| crystal | system | functional | remark | result |
|---|---|---|---|---|
| vacancy of Ba paired with a vacancy of O at the 180° domain wall on (100) in tetragonal BaTiO3 | with a and b clamped to SrTiO3, charge 0, defect at (0, 0, 0) and (-0.5, -0.5, 0) of the non-polar parent's cell, one defect per 65 Å² of wall | LDA on r2SCAN+rVV10 geometries | not checked against measurements; the defect partly reverses its neighbours | domain-wall binding energy of the defect (positive = bound) 0.061 eV; abs(E_domain 1 − E_domain 2) of the defect 0.000 eV |
| proton sitting on O at the 180° domain wall parallel to (100) in the polar orthorhombic Pca2₁ phase of HfO2 | with the tetragonal pattern reversed and the polar layers in register, charge +1, defect at (0.25, 0.75, 0.25) of the non-polar parent's cell, 3-fold O site, one defect per 51 Å² of wall | r2SCAN+rVV10 | not checked against measurements; uncorrected for its images' field, which can attract the wall | domain-wall binding energy of the defect (positive = bound) 0.348 eV; abs(E_domain 1 − E_domain 2) of the defect 0.001 eV |
| proton bound to O at the 180° domain wall on (100) in tetragonal BaTiO3 | with a and b clamped to SrTiO3, charge +1, defect at (0, 0.5, 0.5) of the non-polar parent's cell, one defect per 65 Å² of wall | r2SCAN on r2SCAN+rVV10 geometries | not checked against measurements; uncorrected for its images' field, which can attract the wall | domain-wall binding energy of the defect (positive = bound) 0.012 eV; abs(E_domain 1 − E_domain 2) of the defect 0.000 eV |
| a vacancy of Pb paired with a vacancy of O at the 180° domain wall on (100) in tetragonal PbTiO3 | with a and b clamped to SrTiO3, charge 0, defect at (0, 0, 0) and (-0.5, -0.5, 0) of the non-polar parent's cell, one defect per 65 Å² of wall | LDA on r2SCAN+rVV10 geometries | not checked against measurements; the defect partly reverses its neighbours | domain-wall binding energy of the defect (positive = bound) 0.447 eV; abs(E_domain 1 − E_domain 2) of the defect 0.002 eV |
| N substituting for O at the 180° domain wall on (010) in ferroelectric orthorhombic (Pca2_1) Hf0.5Zr0.5O2 | with the tetragonal pattern reversed and the polar layers in register, which is locally Pbca, cations ordered in planes that alternate along c, charge -1, defect at (0.25, 0.75, 0.25) of the non-polar parent's cell, 3-fold O site, one defect per 53 Å² of wall | HSE06 on r2SCAN+rVV10 geometries | not checked against measurements; uncorrected for its images' field, which can attract the wall | domain-wall binding energy of the defect (positive = bound) 0.054 eV; abs(E_domain 1 − E_domain 2) of the defect 0.000 eV |
| yttrium replacing zirconium paired with a vacancy of oxygen at the 180-degree domain wall on (010) in polar orthorhombic (Pca21) ZrO2 | with the tetragonal pattern kept and the polar layers in register, charge +1, defect at (0, 0, 0) and (-0.25, -0.25, -0.25) of the non-polar parent's cell, 3-fold O site, one defect per 54 Å² of wall | r2SCAN+rVV10 | not checked against measurements; the defect's form is only metastable; the wall slides freely from some places; uncorrected for its images' field, which can attract the wall | domain-wall binding energy of the defect (positive = bound) 1.229 eV |
| Gd in place of Hf at the 180° domain wall on (010) in polar orthorhombic (Pca21) HfO2 | with the tetragonal pattern reversed and the polar layers in register, which is locally Pbca, charge -1, defect at (0, 0, 0) of the non-polar parent's cell, one defect per 53 Å² of wall | r2SCAN on r2SCAN+rVV10 geometries | not checked against measurements; uncorrected for its images' field, which can attract the wall | domain-wall binding energy of the defect (positive = bound) 0.054 eV; abs(E_domain 1 − E_domain 2) of the defect 0.001 eV |
| proton sitting on O at the 180° domain wall parallel to (010) in the polar orthorhombic Pca2₁ phase of ZrO2 | with the tetragonal pattern reversed and the polar layers in register, which is locally Pbca, charge +1, defect at (0.25, 0.75, 0.25) of the non-polar parent's cell, 3-fold O site, one defect per 54 Å² of wall | LDA on r2SCAN+rVV10 geometries | not checked against measurements; uncorrected for its images' field, which can attract the wall | domain-wall binding energy of the defect (positive = bound) 0.015 eV; abs(E_domain 1 − E_domain 2) of the defect 0.001 eV |
| C in place of N at the 180° domain wall on (10-10) in wurtzite AlN | the zigzag inversion boundary IDB*, charge -1, one defect per 93 Å² of wall | r2SCAN on r2SCAN+rVV10 geometries | not checked against measurements; uncorrected for its images' field, which can attract the wall | domain-wall binding energy of the defect (positive = bound) 0.035 eV; abs(E_domain 1 − E_domain 2) of the defect 0.000 eV |
| N vacancy at the 180° domain wall on (10-10) in wurtzite GaN | the zigzag inversion boundary IDB*, charge +3, one defect per 99 Å² of wall | r2SCAN+rVV10 | not checked against measurements; uncorrected for its images' field, which can attract the wall | domain-wall binding energy of the defect (positive = bound) 0.479 eV; abs(E_domain 1 − E_domain 2) of the defect 0.000 eV |
| Mg in place of Al at the 180° domain wall on (10-10) in wurtzite AlN | the zigzag inversion boundary IDB*, at +2% biaxial strain across the polar axis, charge -1, one defect per 93 Å² of wall | PBEsol on r2SCAN+rVV10 geometries | not checked against measurements; uncorrected for its images' field, which can attract the wall | domain-wall binding energy of the defect (positive = bound) 0.113 eV; abs(E_domain 1 − E_domain 2) of the defect 0.000 eV |
| Ti in place of Zr at the 180° domain wall on (010) in polar orthorhombic (Pca21) ZrO2 | with the tetragonal pattern reversed and the polar layers in register, which is locally Pbca, charge 0, defect at (0, 0, 0) of the non-polar parent's cell, one defect per 54 Å² of wall | r2SCAN+rVV10 | not checked against measurements | domain-wall binding energy of the defect (positive = bound) -0.004 eV; abs(E_domain 1 − E_domain 2) of the defect 0.001 eV |
| S on the N site at the 180° domain boundary on the (10-10) plane in wurtzite AlN | the zigzag inversion boundary IDB*, charge +1, one defect per 93 Å² of wall | r2SCAN+rVV10 | not checked against measurements; a deeper place may be missing; uncorrected for its images' field, which can attract the wall | domain-wall binding energy of the defect (positive = bound) 0.079 eV |
| Zr substituting for Hf at the 180° domain wall on (010) in ferroelectric orthorhombic (Pca2_1) HfO2 | with the tetragonal pattern kept and the polar layers in register, at +1% biaxial strain across the polar axis, charge 0, defect at (0, 0, 0) of the non-polar parent's cell, one defect per 53 Å² of wall | r2SCAN+rVV10 | not checked against measurements | domain-wall binding energy of the defect (positive = bound) 0.026 eV; abs(E_domain 1 − E_domain 2) of the defect 0.000 eV |
| proton sitting on O at the 180° domain wall parallel to (010) in the polar orthorhombic Pca2₁ phase of Hf0.5Zr0.5O2 | with the tetragonal pattern reversed and the polar layers in register, which is locally Pbca, cations ordered in planes that alternate along c, charge +1, defect at (0.25, 0.75, 0.25) of the non-polar parent's cell, 3-fold O site, one defect per 53 Å² of wall | r2SCAN+rVV10 | not checked against measurements; uncorrected for its images' field, which can attract the wall | domain-wall binding energy of the defect (positive = bound) 0.017 eV; abs(E_domain 1 − E_domain 2) of the defect 0.000 eV |
| O on the N site at the 180° domain boundary on the (21-30) plane in wurtzite GaN | an IDB* with a kink every 2½ cells, whose step moves those kinks, charge +1, one defect per 87 Å² of wall | r2SCAN+rVV10 | not checked against measurements; uncorrected for its images' field, which can attract the wall | domain-wall binding energy of the defect (positive = bound) 0.198 eV; abs(E_domain 1 − E_domain 2) of the defect 0.000 eV |
| Y substituting for Hf at the 180° domain wall on (010) in ferroelectric orthorhombic (Pca2_1) Hf0.5Zr0.5O2 | with the tetragonal pattern reversed and the polar layers in register, which is locally Pbca, cations ordered in planes that alternate along c, at +1% biaxial strain across the polar axis, charge -1, defect at (0, 0, 0) of the non-polar parent's cell, one defect per 53 Å² of wall | r2SCAN+rVV10 | not checked against measurements; uncorrected for its images' field, which can attract the wall | domain-wall binding energy of the defect (positive = bound) 0.050 eV; abs(E_domain 1 − E_domain 2) of the defect 0.000 eV |
| B on the Al site at the 180° domain boundary on the (21-30) plane in wurtzite AlN | an IDB* with a kink every 2½ cells, whose step moves those kinks, charge 0, one defect per 123 Å² of wall | PBEsol on r2SCAN+rVV10 geometries | not checked against measurements | domain-wall binding energy of the defect (positive = bound) 0.200 eV; abs(E_domain 1 − E_domain 2) of the defect 0.000 eV |
| Sc substituting for Hf at the 180° domain wall on (010) in ferroelectric orthorhombic (Pca2_1) Hf0.5Zr0.5O2 | with the tetragonal pattern kept and the polar layers in register, cations ordered in planes that alternate along c, charge -1, defect at (0, 0, 0) of the non-polar parent's cell, one defect per 53 Å² of wall | HSE06 on r2SCAN+rVV10 geometries | not checked against measurements; uncorrected for its images' field, which can attract the wall | domain-wall binding energy of the defect (positive = bound) 0.001 eV; abs(E_domain 1 − E_domain 2) of the defect 0.002 eV |
| W substituting for Hf at the 180° domain wall on (100) in ferroelectric orthorhombic (Pca2_1) Hf0.5Zr0.5O2 | with the tetragonal pattern reversed and the polar layers in register, cations ordered in planes that alternate along c, charge +2, defect at (0, 0, 0) of the non-polar parent's cell, one defect per 51 Å² of wall | LDA on r2SCAN+rVV10 geometries | not checked against measurements; uncorrected for its images' field, which can attract the wall | domain-wall binding energy of the defect (positive = bound) 0.171 eV; abs(E_domain 1 − E_domain 2) of the defect 0.006 eV |
| F-doped tetragonal PbTiO3 (F on the O site at a head-to-tail 90° (101) domain wall) | charge +1, defect at (0.5, 0, 0.5) of the non-polar parent's cell, one defect per 89 Å² of wall | r2SCAN on r2SCAN+rVV10 geometries | not checked against measurements; the periodic cell distorts the wall's potential step; uncorrected for its images' field, which can attract the wall | domain-wall binding energy of the defect (positive = bound) 0.076 eV; abs(E_domain 1 − E_domain 2) of the defect 0.001 eV |
| Sc on the Al site at the 180° domain boundary on the (10-10) plane in wurtzite AlN | the zigzag inversion boundary IDB*, at -2% biaxial strain across the polar axis, charge 0, one defect per 92 Å² of wall | LDA on r2SCAN+rVV10 geometries | not checked against measurements | domain-wall binding energy of the defect (positive = bound) 0.017 eV; abs(E_domain 1 − E_domain 2) of the defect 0.000 eV |
| N substituting for O at the 180° domain wall on (100) in ferroelectric orthorhombic (Pca2_1) ZrO2 | with the tetragonal pattern reversed and the polar layers in register, charge -1, defect at (0.25, 0.25, 0.25) of the non-polar parent's cell, 4-fold O site, one defect per 51 Å² of wall | r2SCAN+rVV10 | not checked against measurements; uncorrected for its images' field, which can attract the wall | domain-wall binding energy of the defect (positive = bound) -0.009 eV; abs(E_domain 1 − E_domain 2) of the defect 0.003 eV |
| La in place of Hf at the head-to-tail 90° domain wall on (011) in polar orthorhombic (Pca21) HfO2 | a twin that exchanges b and c, by the operation (a,c,b), charge -1, defect at (0, 0, 0) of the non-polar parent's cell, one defect per 74 Å² of wall | HSE06 on r2SCAN+rVV10 geometries | not checked against measurements; the periodic cell distorts the wall's potential step; the wall slides freely from some places; the wall is held partway through a step, so it depends on the defects' spacing; uncorrected for its images' field, which can attract the wall | domain-wall binding energy of the defect (positive = bound) 0.153 eV |
| F substituting for O at the 180° domain wall on (010) in ferroelectric orthorhombic (Pca2_1) Hf0.5Zr0.5O2 | with the tetragonal pattern reversed and the polar layers in register, which is locally Pbca, cations ordered in planes that alternate along c, charge +1, defect at (0.25, 0.75, 0.25) of the non-polar parent's cell, 3-fold O site, one defect per 53 Å² of wall | PBEsol on r2SCAN+rVV10 geometries | not checked against measurements; uncorrected for its images' field, which can attract the wall | domain-wall binding energy of the defect (positive = bound) 0.004 eV; abs(E_domain 1 − E_domain 2) of the defect 0.000 eV |
| tetragonal PbTiO3 with Zr replacing Ti at the 180° domain wall on (110) | with a and b clamped to SrTiO3, charge 0, defect at (0.5, 0.5, 0.5) of the non-polar parent's cell, one defect per 91 Å² of wall | r2SCAN on r2SCAN+rVV10 geometries | not checked against measurements | domain-wall binding energy of the defect (positive = bound) 0.091 eV; abs(E_domain 1 − E_domain 2) of the defect 0.000 eV |
| tetragonal PbTiO3 with W replacing Ti at the 180° domain wall on (100) | with a and b clamped to SrTiO3, charge +2, defect at (0.5, 0.5, 0.5) of the non-polar parent's cell, one defect per 65 Å² of wall | LDA on r2SCAN+rVV10 geometries | not checked against measurements; uncorrected for its images' field, which can attract the wall | domain-wall binding energy of the defect (positive = bound) 0.042 eV; abs(E_domain 1 − E_domain 2) of the defect 0.003 eV |
| Al in place of Hf paired with a vacancy of O at the 180° domain wall on (010) in polar orthorhombic (Pca21) Hf0.5Zr0.5O2 | with the tetragonal pattern kept and the polar layers in register, cations ordered in planes that alternate along c, charge +1, defect at (0, 0, 0) and (-0.25, -0.25, 0.25) of the non-polar parent's cell, 3-fold O site, one defect per 53 Å² of wall | LDA on r2SCAN+rVV10 geometries | not checked against measurements; the wall slides freely from some places; uncorrected for its images' field, which can attract the wall | domain-wall binding energy of the defect (positive = bound) 1.221 eV |
| aluminum replacing hafnium paired with a vacancy of oxygen at the 180-degree domain wall on (010) in polar orthorhombic (Pca21) HfO2 | with the tetragonal pattern reversed and the polar layers in register, which is locally Pbca, charge +1, defect at (0, 0, 0) and (0.25, -0.25, -0.25) of the non-polar parent's cell, 3-fold O site, one defect per 53 Å² of wall | r2SCAN on r2SCAN+rVV10 geometries | not checked against measurements; uncorrected for its images' field, which can attract the wall | domain-wall binding energy of the defect (positive = bound) -0.023 eV; abs(E_domain 1 − E_domain 2) of the defect 0.343 eV |
| Ta on the Al site at the 180° domain boundary on the (10-10) plane in wurtzite AlN | the zigzag inversion boundary IDB*, charge +2, one defect per 185 Å² of wall | r2SCAN on r2SCAN+rVV10 geometries | not checked against measurements; uncorrected for its images' field, which can attract the wall | domain-wall binding energy of the defect (positive = bound) 0.106 eV; abs(E_domain 1 − E_domain 2) of the defect 0.000 eV |
| Be in place of Al at the 180° domain wall on (10-10) in wurtzite AlN | the zigzag inversion boundary IDB*, charge -1, one defect per 93 Å² of wall | r2SCAN on r2SCAN+rVV10 geometries | not checked against measurements; uncorrected for its images' field, which can attract the wall | domain-wall binding energy of the defect (positive = bound) 0.160 eV; abs(E_domain 1 − E_domain 2) of the defect 0.000 eV |
| Ce on the Al site at the 180° domain boundary on the (10-10) plane in wurtzite AlN | the zigzag inversion boundary IDB*, charge +1, one defect per 93 Å² of wall | r2SCAN+rVV10 | not checked against measurements; uncorrected for its images' field, which can attract the wall | domain-wall binding energy of the defect (positive = bound) 0.068 eV; abs(E_domain 1 − E_domain 2) of the defect 0.000 eV |